Calculated properties

formula, space group, case, theory, remark, result
AlInP2, P-4m2, -, DFT (PBEsol), -, atomic volume 22.8 A^3/atom
Cu8W, I4/mmm, -, DFT (PBEsol), -, formation energy 0.20 eV atom⁻¹
Zn7PbS7Se, P3m1, -, DFT (r2SCAN), -, formation energy -0.87 eV atom⁻¹
C16H22O8, P-1, at p = 2 GPa, rVV10, without LO-TO splitting, highest Γ-point phonon frequency 3098 cm-1